DFT results

Task: estimate the CCSD(T)//ωB97X-D3(BJ) result for the gas-phase ion-pair formation e⁻ + SiH2Ph → SiH2⁻ + Ph⁺ + e⁻ (remark: not checked against measurements).
Answer: minimum energy thermochemically required for the reaction at 0 K 10.41 eV

Q: What does RPBE//rev-vdW-DF2 give for C atom adsorbed on the Hf/N-terminated (100) surface of HfN (remark: the same calculation in rev-vdW-DF2 missed its lab check; the program warned about an electronic state)?
A: The ΔEf [CH₄(g)/H₂(g) reference] is 2.94 eV.

Task: estimate the transition-state theory on optB88-vdW//r2SCAN+rVV10 result for the reaction [C4H9O3P]H* + MoOCl4 → [C4H9O3P]MoOCl3* + HCl at a full inhibitor layer of butylphosphonic acid (bound by BuPO3H2 → PC4H10O3* + ½ H2; 5.6 per nm²) on pristine (100) surface of TiN (1.78 nm² cell, gas at 10 Pa) (remark: not checked against measurements; each molecule is taken to wait as the bound ion; from a constrained structure, not a true saddle; its electronic state is in doubt; the adsorbed precursor is ionized, so this holds only at about one per cell; with estimated vibrations).
Answer: log k (base 10, k in s⁻¹) for the surface reaction from the adsorbed state at 400 °C -37.2

Task: estimate the CCSD(T)//ωB97X-D3(BJ) result for gaseous MoCpBr (name: bromo(cyclopentadienyl)molybdenum) (remark: not checked against measurements).
Answer: vertical ionization potential 6.77 eV, adiabatic ionisation potential (AIP) 6.58 eV, electron affinity (vertical) 1.03 eV, adiabatic electron affinity 1.09 eV and negative-ion vertical detachment energy 1.07 eV

Task: estimate the r²SCAN result for an O atom (bonded to 2 Ga and 1 Zn; 3.33 Å from the defect) at an O vacancy (charge +2; the missing O was bonded to 2 In and 1 Ga; nearest metals Ga at 1.9 Å, In at 2.2 Å, In at 2.2 Å, In at 3.4 Å and In at 3.8 Å) in amorphous In-Ga-Zn oxide (In:Ga:Zn = 3:1:1) (remark: such values missed their lab check; a learned potential made the glass; includes a lasting rearrangement of the glass).
Answer: ¹⁷O NMR quadrupolar coupling parameter C_Q 4.24 MHz and quadrupolar asymmetry parameter ηQ 0.82

Task: estimate the DD-PBE0 on HSE06 geometries result for a copper-on-titanium substitution in tetragonal SrTiO₃ in I4/mcm, No. 140 (charge -1, spin 1, about C1 symmetry, nucleus: Sr with 12 O at 2.67 to 2.87 Å, 3.34 Å from the atom with the most spin, mean of 6 alike) (remark: some of the distortion may be the host's own).
Answer: ⁸⁷Sr quadrupolar coupling constant CQ -4.62 MHz and net spin within the atom's Voronoi cell -0.002 electrons

Q: What does r2SCAN+rVV10 give for niobium substituted for lithium at the 180° domain wall on the (11-20) plane of LiNbO₃ (space group R3c) (the Y wall, charge +4, defect at (0.25, 0.25, 0.25) of the non-polar parent's rhombohedral cell, one defect per 82 Å² of wall) (remark: not checked against measurements; uncorrected for its images' field, which can attract the wall)?
A: The unsigned energy difference of the defect between the two domains is 0.001 eV.

Task: estimate the r2SCAN+rVV10 result for a shorted capacitor of tetragonal (P4mm) PbTiO3 (001) between Rh-ended RhAl(001) electrodes (16 cation planes thick, ending in TiO2 below and PbO above, CsCl-type RhAl strained to fit the film, abrupt single-domain model, polarized toward the top interface, at the interface that the polarization points away from) (remark: not checked against measurements; the electrode is strained by up to 7.8%).
Answer: area-normalised count of contacts from film oxygen to electrode rhodium 13.3 per nm², minimum distance between O in the film and Rh in the electrode 2.05 Å, mean contact distance between the film's oxygen and the electrode's rhodium atoms 2.05 Å, area-normalised count of contacts from film titanium to electrode rhodium 26.6 per nm², minimum distance between Ti in the film and Rh in the electrode 3.06 Å and mean contact distance between the film's titanium and the electrode's rhodium atoms 3.06 Å

Q: What does r²SCAN give for a Zn atom (bonded to 4 O at 1.88 to 2.16 Å) in amorphous InGaZnO4 (cooled at 270 K/ps) (defect-free, quenched sample 6) (remark: such values missed their lab check; a learned potential made the glass)?
A: The ⁶⁷Zn quadrupole coupling constant (C_Q) is 35.4 MHz and the quadrupolar asymmetry parameter ηQ is 0.64.

Q: What does r2SCAN+rVV10 give for the etch step (*O)2SiF2 + COF2(g) → (*O)SiF3 + *OCOF (COF2 breaking the Si-O back bond; once the site has reacted with 1 HF) on α-cristobalite SiO2(101) with 4.9 F per nm² (1.63 nm² cell)?
A: The equilibrium length of the product's new Si-F bond is 1.58 Å and the equilibrium length of the product's new O-C bond is 1.33 Å.

Q: What does LDA give for beryllium- and titanium-codoped wurtzite AlN, with 16.7% and 16.7% of cation sites occupied, respectively (stress-free, one quasi-random Al32Be8Ti8N48 cell)?
A: The vL along c at constant D is 9.37 km s⁻¹.

Q: What does CCSD(T)//ωB97X-D3(BJ) give for the gas-phase silylation reaction RuCl₂(CO)₃ + Si₂H₆ → Ru(SiH₃)Cl(CO)₃ + SiH₃Cl (remark: not checked against measurements)?
A: The molar reaction enthalpy ΔrH at T = 298 K is -132.4 kJ/mol.

Q: What does LDA give for wurtzite AlN with Lu on 16.7% of the cation sites ((0001) film at +1% biaxial strain, one quasi-random Al40Lu8N48 cell, uniform polarization reversal through the layered hexagonal structure) (remark: the same calculation in r2SCAN+rVV10 missed its lab check; real films switch at far lower fields)?
A: The forward-switching intrinsic Ec, from the steepest gradient of the energy–polarization path is 26.4 MV/cm and the Ec (intrinsic, max. path slope, backward) is 26.4 MV/cm.

Q: What does GGA-PBEsol give for B2 ScRh in Pm-3m, No. 221 (r2SCAN structure)?
A: The average Fermi velocity is 6.91 ×10⁵ m/s.

Task: estimate the r2SCAN-D4/SMD//B3LYP-D4 result for the aqueous oxidation of the Ge-H bond of Ge(GeH3)2(OH)-H (a cluster model of germanium) by HO2⁻ (3 further explicit waters, etchant at 1 mol/L, one-step oxidation) (remark: this method missed its lab check).
Answer: ΔG of the reactant complex vs. separated reactants (25 °C) 5.5 kJ/mol, free energy of activation relative to isolated reactants at 25 °C for germanium–oxygen and hydrogen–oxygen bond formation with germanium–hydrogen and oxygen–oxygen bond cleavage and transfer of 2 H 63.1 kJ/mol and ΔG of the product complex vs. separated reactants (25 °C) -365.4 kJ/mol

Task: estimate the HSE06 ΔSCF on r2SCAN+rVV10 geometries result for an O atom (bonded to C and Ti; one of 4 alike) of gaseous tetrakis(tert-butoxo)titanium (Ti(OtBu)4) (isolated molecule).
Answer: O 1s binding energy (referenced to the vacuum level, calibrated to one measured line) 536.17 eV and XPS chemical shift of O 1s vs. O bonded to 2 H in H₂O(g) -3.73 eV

Q: What does r2SCAN+rVV10//rev-vdW-DF2 give for the reaction CH3OH* → CH3* + OH* on Ru(0001) precovered with 1.3 (EtCp) per nm² (1.59 nm² cell) (remark: the same calculation in rev-vdW-DF2 missed its lab check on clean surfaces' barriers; only an estimate, as no saddle converged)?
A: The ETS − EIS, with the adsorbed reactant as initial state is 1.39 eV, the Ea of the reverse step, with the products adsorbed apart as the reference is 2.40 eV and the apparent activation energy relative to the gas-phase reactant is 0.59 eV.

Q: What does r²SCAN give for the APB on (112) in NiAl in Pm-3m, No. 221 (with a shift of 1/2[11-1]) (remark: this method missed its lab check)?
A: The fault energy per unit area is 826 mJ/m².

Task: estimate the scalar-relativistic Hartree-Fock result for an isolated Co⁰–Ir⁰ atom pair (lowest electronic state found, head-on collision, by centre-of-mass energy) (remark: not checked against measurements; lacks spin-orbit coupling, which matters here).
Answer: internuclear separation at closest approach for E = 3 eV 1.883 Å, internuclear separation at closest approach for E = 10 eV 1.631 Å, internuclear separation at closest approach for E = 30 eV 1.355 Å and internuclear separation at closest approach for E = 100 eV 1.077 Å

Task: estimate the transition-state theory on optB88-vdW//r2SCAN+rVV10 (no better than guessing on published processes) result for the initial uptake of HfCl4 with no inhibitor on W(110), with half a layer of O in threefold hollows (2×1) versus amorphous SiO2 with 4.1 OH per nm² (precursor at 10 Pa) (remark: r2SCAN+rVV10 missed its lab check on sticking probabilities; first steps on ideal surfaces, not a film's selectivity; one patch of a glass that a learned potential made; the slab has a lower form; this approach missed its lab check on selectivity; uptake on O-covered W may be too high).
Answer: log10 of the uptake rate on O-covered W over that on SiO2 (150 °C) 0.0 and log10 of the uptake rate on O-covered W over that on SiO2 (250 °C) -0.4

Task: estimate the B2GP-PLYP-D3(BJ)//ωB97X-D3(BJ) result for the reaction HfCl₂Br₂(g) → HfCl₂Br(g) + Br(g) (remark: not checked against measurements).
Answer: D_0 4.61 eV

Task: estimate the HSE06-D3(BJ) on r2SCAN+rVV10 geometries result for an untwisted (0°) bilayer of HfS₂ atop ZrS₂ with the bottom-to-top stacking sequence AbC BcA (sites lettered from the bottom, anions in capitals, strained to a common lattice) (remark: not checked against measurements).
Answer: ΔV (top vacuum − bottom vacuum) 7.8 mV

Q: What does LAK on r2SCAN geometries give for an O atom (bonded to 1 In, 1 Ga and 2 Zn; 3.18 Å from the defect) at an O vacancy (charge 0; the missing O was bonded to 2 In and 2 Zn; nearest metals In at 1.4 Å, Zn at 1.8 Å, Zn at 2.6 Å, In at 2.6 Å and Zn at 3.1 Å) in In-Ga-Zn oxide (amorphous, 5:1:3 metal atomic ratio) (remark: such values missed their lab check; a learned potential made the glass)?
A: The ¹⁷O NMR quadrupolar coupling parameter C_Q is 2.45 MHz.

Q: What does r²SCAN give for a Ga atom (bonded to 5 O; 3.18 Å from the defect) at an O vacancy holding one H (charge -1; as H on metal; the missing O was bonded to 3 Ga; nearest metals Ga at 1.4 Å, In at 2.1 Å, Zn at 2.4 Å, Ga at 3.3 Å and Ga at 3.4 Å) in In-Ga-Zn oxide (amorphous, 1:3:2 metal atomic ratio) (remark: not checked against measurements; a learned potential made the glass; metals trap two of the electrons, and in HSE06 such forms are almost never as stable as charge +1; without the cell's charged background, about 0.2 eV higher per unit of positive charge; with the core hole its sign may differ)?
A: The ΔEB(Ga 1s, initial state) with respect to the pristine-film Ga average is -0.25 eV and the initial-state ΔBE(Ga 1s) vs. the same atom without the defect is -0.10 eV.

Task: estimate the scalar-relativistic r2SCAN result for an isolated pair of neutral N and Se atoms (lowest electronic state found).
Answer: E(HOMO) at a distance of 0.9 Å -3.11 eV, E(HOMO) at a distance of 1 Å -3.19 eV, E(HOMO) at a distance of 1.1 Å -3.40 eV, E(HOMO) at a distance of 1.2 Å -3.70 eV, E(HOMO) at a distance of 1.3 Å -4.04 eV and E(HOMO) at a distance of 1.4 Å -4.42 eV

Q: What does scalar-relativistic MP2 give for an isolated pair of neutral N and Sn atoms (lowest electronic state found, relative to the separate atoms) (remark: not checked against measurements)?
A: The pair interaction energy at an interatomic distance of 0.15 Å is 11432.2 eV, the pair interaction energy at an interatomic distance of 0.2 Å is 6657.2 eV, the pair interaction energy at an interatomic distance of 0.25 Å is 4131.8 eV, the pair interaction energy at an interatomic distance of 0.3 Å is 2707.0 eV, the pair interaction energy at an interatomic distance of 0.35 Å is 1869.4 eV and the pair interaction energy at an interatomic distance of 0.4 Å is 1347.3 eV.

Task: estimate the GGA-PBEsol result for the 8-formula-unit anatase TiO₂ cell containing 2 Al_Ti and 1 oxygen vacancy (V_O) (lowest arrangement found, (101) film at +2% biaxial strain, space group P-1, the ideal anatase cell's axes, single domain at 0 K and fixed strain) (remark: the same calculation in r2SCAN+rVV10 missed its lab check; for one orientation of the dopants).
Answer: smallest principal value of the zero-frequency dielectric tensor 14.6, second-largest principal static dielectric constant 19.3 and static dielectric constant εs (largest principal component) 24.6

Task: estimate the harmonic free energies on RPBE//rev-vdW-DF2 result for CO adsorbed on Pt(111) (1.29 nm² cell) (remark: rough, and ignores reactions).
Answer: steady coverage at thermodynamic equilibrium under 10 Pa CO at 200 °C 4.7 per nm², steady coverage at thermodynamic equilibrium under 10 Pa CO at 300 °C 0.0 per nm² and steady coverage at thermodynamic equilibrium under 10 Pa CO at 400 °C 0.0 per nm²

Q: What does rev-vdW-DF2 give for CH₂N on the (110) surface of molybdenum?
A: The d_min(C–Mo), adsorbate C to surface Mo is 2.27 Å, the d_min(N–Mo), adsorbate N to surface Mo is 2.04 Å, the longest C-H bond length in the adsorbate is 1.10 Å and the adsorbate C–N bond length is 1.38 Å.

Q: What does r2SCAN+rVV10 give for polar orthorhombic (Pca21) HfO2 with Si on 6.25% of the cation sites (stress-free, one quasi-random Hf30Si2O64 cell, single domain, axis 1 the long one and 3 along the polarization as counted from fluorite) (remark: not checked against measurements)?
A: The substrate-clamped piezoelectric response d33,f along c is -4.95 pm/V.

Task: estimate the r²SCAN result for FeSi-type PtAl (r2SCAN structure).
Answer: specific Sharvin conductance, (001) plane 0.203 ×10¹⁵ S/m², specific Sharvin conductance, (110) plane 0.198 ×10¹⁵ S/m² and specific Sharvin conductance, (111) plane 0.203 ×10¹⁵ S/m²

Q: What does transition-state theory with Eckart tunneling on ωB97M-V//ωB97X-D3(BJ) give for the vapor-phase exchange reaction of TiBr₄ with SiH₃N(CH₃)₂ yielding Ti(N(CH₃)₂)Br₃ and SiH₃Br (remark: not checked against measurements)?
A: The log₁₀ of the rate coefficient in cm³ molecule⁻¹ s⁻¹ at 100 °C in the high-pressure limit is -22.0, the log₁₀ of the rate coefficient in cm³ molecule⁻¹ s⁻¹ at 200 °C in the high-pressure limit is -20.6, the log₁₀ of the rate coefficient in cm³ molecule⁻¹ s⁻¹ at 300 °C in the high-pressure limit is -19.7 and the log₁₀ of the rate coefficient in cm³ molecule⁻¹ s⁻¹ at 400 °C in the high-pressure limit is -19.0.